amorphous In-Ga oxide (In:Ga = 1:2), O atom (bonded to 2 In and 2 Ga; 3.08 Å from the defect) at an O vacancy (charge 0; the missing O was bonded to 1 In and 2 Ga; nearest metals In at 1.7 Å, Ga at 1.8 Å, Ga at 2.8 Å, Ga at 3.1 Å and In at 3.3 Å) by LAK on r2SCAN geometries (remark: such values missed their lab check; a learned potential made the glass; includes a lasting rearrangement of the glass) -> ¹⁷O quadrupole coupling C_Q (eQV_zz/h) 4.97 MHz
a-In-Zn-O (cation ratio In:Zn = 1:2), O atom (bonded to 2 In and 2 Zn; 3.52 Å from the defect) at an O vacancy (charge +2; the missing O was bonded to 4 Zn; nearest metals Zn at 2.0 Å, Zn at 2.4 Å, Zn at 2.8 Å, Zn at 2.8 Å and Zn at 3.1 Å) by DFT (r2SCAN) (remark: such values missed their lab check; a learned potential made the glass; includes a lasting rearrangement of the glass) -> ¹⁷O quadrupole coupling C_Q (eQV_zz/h) 1.97 MHz, electric-field-gradient (EFG) asymmetry η 0.86